Simulation summary

We ran HSE06 on r2SCAN geometries on a Ga atom (bonded to 4 O; 2.94 Å from the defect) at an O vacancy holding two H (charge +2; as one H on metal and a hydroxyl; the missing O was bonded to 3 Ga; nearest metals Ga at 1.8 Å, Ga at 1.9 Å, Ga at 2.3 Å, Ga at 3.0 Å and Ga at 3.7 Å) in amorphous Ga2O3 (remark: such values missed their lab check; a learned potential made the glass) and found that its quadrupole coupling C_Q of ⁷¹Ga is -12.8 MHz.
We ran r²SCAN on a Ga atom (bonded to 4 O; 3.83 Å from the defect) at interstitial H (charge -1; as a hydroxyl; nearest metals Ga at 2.5 Å, Zn at 2.5 Å, Ga at 2.6 Å, Ga at 2.7 Å and Ga at 2.9 Å) in amorphous oxide of Ga and Zn in the atomic ratio 5:1 (remark: such values missed their lab check; a learned potential made the glass; metals trap two of the electrons) and found that its quadrupole coupling C_Q of ⁷¹Ga is 16.2 MHz and its field-gradient asymmetry η is 0.07.
We ran r²SCAN on a Ga atom (bonded to 5 O at 1.85 to 2.02 Å) in amorphous oxide of Ga and Zn in the atomic ratio 2:1 (defect-free, quenched sample 4) (remark: such values missed their lab check; a learned potential made the glass) and found that its quadrupole coupling C_Q of ⁷¹Ga is 8.0 MHz and its field-gradient asymmetry η is 0.70.
When a Ga atom (bonded to 4 O; 2.00 Å from the defect) at an O vacancy holding one H (charge -1; as H on metal; the missing O was bonded to 3 Ga; nearest metals Ga at 2.0 Å, Ga at 2.0 Å, Ga at 2.6 Å, In at 3.2 Å and Ga at 3.3 Å) in amorphous oxide of In and Ga in the atomic ratio 1:2 is calculated with HSE06 on r2SCAN geometries (remark: such values missed their lab check; a learned potential made the glass; metals trap two of the electrons, and in HSE06 such forms are almost never as stable as charge +1), the quadrupole coupling C_Q of ⁷¹Ga is 33.6 MHz.
When a Ga atom (bonded to 4 O; 3.12 Å from the defect) at interstitial H (charge -1; as H on metal; nearest metals Zn at 1.7 Å, Zn at 1.8 Å, Ga at 3.1 Å, Zn at 3.1 Å and Ga at 3.2 Å) in amorphous 3:2:1 indium-gallium-zinc oxide is calculated with LAK on r2SCAN geometries (remark: such values missed their lab check; a learned potential made the glass; usually not the lowest form at this charge; the sign means little, as η is near 1), the quadrupole coupling C_Q of ⁷¹Ga is -15.9 MHz.
When a Ga atom (bonded to 6 O; 3.77 Å from the defect) at interstitial H (charge +1; as a hydroxyl; nearest metals Ga at 2.5 Å, Ga at 2.6 Å, Ga at 2.6 Å, Ga at 3.1 Å and Ga at 3.2 Å) in amorphous 1:4:1 indium-gallium-zinc oxide is calculated with r²SCAN (remark: such values missed their lab check; a learned potential made the glass), the quadrupole coupling C_Q of ⁷¹Ga is 20.9 MHz and the field-gradient asymmetry η is 0.20.
When a Ga atom (bonded to 4 O; to 5 O without the defect; 3.08 Å from the defect) at an O vacancy (charge +2; the missing O was bonded to 1 In and 2 Ga; nearest metals In at 2.3 Å, Ga at 2.5 Å, Ga at 2.9 Å, Ga at 3.1 Å and Ga at 3.3 Å) in amorphous oxide of In and Ga in the atomic ratio 1:5 is calculated with LAK on r2SCAN geometries (remark: such values missed their lab check; a learned potential made the glass; includes a lasting rearrangement of the glass), the quadrupole coupling C_Q of ⁷¹Ga is -23.3 MHz.
When a Ga atom (bonded to 4 O; 3.99 Å from the defect) at interstitial H (charge -1; as H on metal; nearest metals Ga at 1.7 Å, In at 1.9 Å, In at 2.9 Å, In at 3.2 Å and Ga at 3.6 Å) in amorphous oxide of In and Ga in the atomic ratio 2:1 is calculated with LAK on r2SCAN geometries (remark: such values missed their lab check; a learned potential made the glass; usually not the lowest form at this charge), the quadrupole coupling C_Q of ⁷¹Ga is 13.2 MHz.